DFT-PBEsol run on Al6As5Sb (P3m1) (remark: doubtful: it includes the strain energy of another functional's geometry) finished: formation energy per atom = -0.36 eV/atom
r²SCAN+D3(BJ) run on MoSeTe (P-3m1), atomically thin sheet, thickness 1 layer finished: computed band-gap energy = 1.39 eV
revPBE run on MoNi, (110) slab, ≈11-Å-thick layer, film plane {100} in the underlying cubic frame, outermost Ni exchanged for Pt finished: E_vac − EF = 4.58 eV
DFT-PBE run on epsilon-TaN (P-62m), (10-10) facet, slab thickness = 7.6 Å finished: γ_surf = 2.68 J m-2
EAM (force field) run on CoNi2Cu (P4mm), (1 1 0) facet, slab thickness = 7.1 Å finished: γ_surf = 1.83 J m-2
PBE+D3(BJ) run on NbO2 (P6_3/mmc), atomically thin sheet, 3-layer-thick film finished: cleavage energy Ecl = 0.50 J m-2
DFT-PBE run on Al6AsP2Sb3 (Cm) finished: computed band-gap energy = 0.44 eV
PET-OMat-S (machine-learned potential) run on AuBe5-type ZrNi5 (F-43m), Hf substituting for Zr, 1 in 4 finished: substitutional energy = -0.14 eV